{"compound": "rhombohedral SbAs3", "space_group": "R3m, No. 160", "method": "PW91", "remark": "doubtful: the cell and its end members may not have kept one structure", "mixing enthalpy (reference states: Sb and As, both in space group R-3m) [meV/atom]": 13.29}